According to DFT-r2SCAN, orthorhombic La2NiSi (space group Amm2) has a volume per atom of 24.2 Å³ per atom. According to r2SCAN+rVV10, tetragonal Cu3Be3AlSiTe8 (space group P-4) has a volume per atom of 24.7 Å³ per atom.